Computed values

| Crystal | Space group | Case | Theory | Remark | Result |
|---|---|---|---|---|---|
| gas-phase reaction MoCpH(CO)3 + NH3 → MoH(NH2)(CO)3 + CpH | - | - | r2SCAN-D4//PBE0-D3(BJ) | not checked against measurements | reaction enthalpy change, ΔH_rxn (298 K) 213.1 kJ/mol |
| CH3C adsorbed on Ir(211) | - | 1.09 nm² cell | RPBE//rev-vdW-DF2 | - | average formation energy per adsorbate with respect to CH4 and H2 gases, 8.2 adsorbates/nm² 1.85 eV; average formation energy per adsorbate with respect to CH4 and H2 gases, 9.1 adsorbates/nm² 2.06 eV; average formation energy per adsorbate with respect to CH4 and H2 gases, 11.0 adsorbates/nm² 2.46 eV |
| excess Al atom in non-crystalline Zn2SiO4 | - | charge +1, mean over cells' lowest sites | r²SCAN | a learned potential made the glass; charge or spin leaves the guest in some cells | Bader charge on the Al atom 2.59 e; total magnetisation 0 Bohr magnetons |
| gas-phase reaction HF + SiH(OSiH3)3 → H2 + SiF(OSiH3)3 | - | second reactant: a molecular model of a hydride; surface modeled: silica | ωB97M-V//ωB97X-D3(BJ) | not checked against measurements | enthalpy change from reactants to products at 298 K -145.6 kJ/mol; Gibbs free energy of the products relative to the reactants at 100 °C and 1 bar -137.6 kJ/mol; Gibbs free energy of the products relative to the reactants at 200 °C and 1 bar -135.6 kJ/mol; Gibbs free energy of the products relative to the reactants at 300 °C and 1 bar -133.7 kJ/mol; Gibbs free energy of the products relative to the reactants at 400 °C and 1 bar -132.0 kJ/mol |
| gas-phase reaction GeCl3(NC4H8) → GeCl3 + NC4H8 | - | NC4H8: pyrrolidino | PBE0-D3(BJ) | - | length of the Ge-N bond to the dissociating ligand before dissociation 1.794 Å; sum of Wiberg-Mayer bond orders to the leaving ligand 0.89; relaxed force constant of the dissociating bond 351 N/m; QTAIM charge of the leaving ligand in the reactant -0.43 e; electronic dissociation energy to frozen fragments 313 kJ/mol |
| hydroxylated m-HfO2(-111) with terminal and bridging OH coverages of 2.3 and 2.3 nm⁻² | - | O atom (bonded to C and Si, and to Hf of the surface) of intact adsorbed SiMe3(OMe), coverage 0.76 per nm² | PBEsol ΔSCF on r2SCAN+rVV10 geometries | its lab check passed, but had no case like this; at best metastable, as a reacted form is lower | O 1s core-electron binding energy (CEBE) from the adsorbate-free substrate's vacuum level on a scale anchored to one measured line 538.15 eV; ΔE_B(O 1s) relative to the substrate line 2.80 eV |
| solid MgCl2 | R-3m | etch reaction MgCl2(s) + 2 CF3COOH(g) → Mg(CF3COO)2(g) + 2 HCl(g) | ωB97M-V//r2SCAN+rVV10 | only r2SCAN+rVV10 has a lab check's verdict | net reaction energy per atom removed 2.23 eV |
| amorphous InGaZnO4 | - | O atom (bonded to 1 Ga and 2 Zn; to 1 In, 1 Ga and 2 Zn without the defect; 3.02 Å from the defect) at an O vacancy (charge 0; the missing O was bonded to 1 Ga and 2 Zn; nearest metals Ga at 1.5 Å, Zn at 1.5 Å, Zn at 2.2 Å, Ga at 3.2 Å and Ga at 3.6 Å) | HSE06 on r2SCAN geometries | such values missed their lab check; a learned potential made the glass; the sign means little, as η is near 1 | electric quadrupole coupling constant C_Q of the O-17 nucleus 3.62 MHz |